r²SCAN+rVV10 gives Sr4SbNTe (Cmcm) an rms displacement u_rms of N along [100] at T = 298 K of 0.085 Å, a root mean square displacement (RMSD) of N along the crystallographic b axis at 298 K of 0.125 Å, an rms vibrational amplitude of nitrogen in the c direction at 298 K of 0.084 Å, an rms displacement u_rms of Te along [100] at T = 298 K of 0.110 Å, a root mean square displacement (RMSD) of Te along the crystallographic b axis at 298 K of 0.096 Å and an rms vibrational amplitude of tellurium in the c direction at 298 K of 0.110 Å.
PBEsol+SOC gives NbW6Mo (P4/mmm) an ω_p (E ∥ a) of 6.3 eV and an ω_p (E ∥ c) of 6.2 eV.